First-principles data

DFT-PBEsol run on Ca3SeTe2 (P-6m2) finished: bulk modulus = 43 GPa
DFT-PBEsol run on LiAsSe2 (R-3m) finished: bulk modulus = 48 GPa
PET-OMat-S (machine-learned potential) run on TiNbAl6 (No. 12) finished: bulk modulus = 115 GPa
PET-OMat-S (machine-learned potential) run on MnZr2MoB8 (No. 47) finished: bulk modulus = 248 GPa
DFT-r2SCAN run on PbHfO3 (Pm-3m), on the lattice of PbTiO3 finished: bulk modulus = 317 GPa [experimental value: unstrained PbHfO3 (orthorhombic perovskite, Pbam): bulk modulus = 142 GPa]
PET-MAD-S 1.6 (machine-learned potential) run on NaYS2 (No. 166) finished: bulk modulus = 49 GPa
PET-OMat-S (machine-learned potential) run on HfZrTi2Si8 (C222) finished: bulk modulus = 129 GPa
DFT-r2SCAN run on NbO2 (No. 205), same cell size and shape as RuO2 finished: bulk modulus = 452 GPa [experimental value: unstrained NbO2 (tetragonal, I41/a): bulk modulus = 235.8 GPa (298 K, adiabatic, Hill average from single-crystal constants, ultrasonic pulse)]
MACE-MPA-0 (machine-learned potential) run on Rh5PtB6 (No. 155) finished: bulk modulus = 285 GPa
MACE-MPA-0 (machine-learned potential) run on BaPbNb2O6 (No. 123) finished: bulk modulus = 167 GPa
EAM (force field) run on PtNi2Cu4 (No. 160) finished: bulk modulus = 140 GPa
optB86b-vdW run on bcc Ta finished: bulk modulus = 206 GPa [experimental value: bulk modulus = 197 GPa (polycrystal, 293 K)]
PET-OMat-S (machine-learned potential) run on BaSrCr2O6 (No. 225) (remark: not the ground state) finished: bulk modulus = 148 GPa
PBE+D3(BJ) run on WS2 (P63/mmc) finished: bulk modulus = 66 GPa [experimental value: bulk modulus = 61 GPa]
MACE-MPA-0 (machine-learned potential) run on ZrTi3N4 (No. 221) finished: bulk modulus = 248 GPa
PBE+D3(BJ) run on In4Te2SeS (P3m1) finished: bulk modulus = 27 GPa
PET-OMAD-S (machine-learned potential) run on Ga3AlSbAs3 (Cm) finished: bulk modulus = 60 GPa
DFT-PBEsol run on In2PAs (No. 156) finished: bulk modulus = 59 GPa
rigid-ion Morse (force field) run on MgZnO2 (No. 122) finished: bulk modulus = 136 GPa
SevenNet-0 (machine-learned potential) run on ZrSiC2 (No. 8) finished: bulk modulus = 172 GPa
PET-MAD-S 1.6+D3(BJ) (machine-learned potential) run on MoSeTe (No. 187) finished: bulk modulus = 38 GPa
DFT-PBE run on Ba2GdSbO6 (No. 225) finished: bulk modulus = 127 GPa
PBE+D3 run on Hg2Cd5S6Te (R3m) finished: bulk modulus = 53 GPa
DFT-PBE run on Cu2InGaO4 (No. 164) finished: bulk modulus = 130 GPa
MACE-MPA-0 (machine-learned potential) run on face-centered cubic Au finished: bulk modulus = 135 GPa [experimental value: bulk modulus = 167 GPa (fcc, 298 K)]
r²SCAN+D4 run on Ga4TeSe2S (No. 156) finished: bulk modulus = 30 GPa
SevenNet-l3i5 (machine-learned potential) run on MgCdSn2O6 (No. 146) finished: bulk modulus = 132 GPa
SCC-DFTB (tight binding) run on Si (No. 206) finished: bulk modulus = 101 GPa [experimental value: bulk modulus = 117 GPa (Si-III (bc8), pressure derivative fixed at 5, compression)]
SevenNet-0 (machine-learned potential) run on InGa2AlO6 (No. 146) finished: bulk modulus = 185 GPa
r²SCAN+D4 run on simple cubic Sb, optimized from Pm-3m input geometry finished: bulk modulus = 65 GPa [experimental value: Sb (R-3m): bulk modulus = 38.3 GPa (measurement temperature between 1 and 300 K)]
SevenNet-0 (machine-learned potential) run on TiTaHfCo9 (No. 99) finished: bulk modulus = 179 GPa
DFT-PBEsol run on half-Heusler TiNiGe (F-43m) finished: bulk modulus = 160 GPa